r2SCAN gives Bi incorporated on the Ti sublattice in tetragonal perovskite BTO (remark: the perfect host is probably unstable at 0 K) a distance from the Bi atom to its nearest neighbour, O (charge +1) of 2.06 Å, a displacement of the Bi atom from the lattice site (charge +1) of 0.12 Å, a distance from the Bi atom to its nearest neighbour, O (charge -1) of 2.21 Å and a displacement of the Bi atom from the lattice site (charge -1) of 0.08 Å.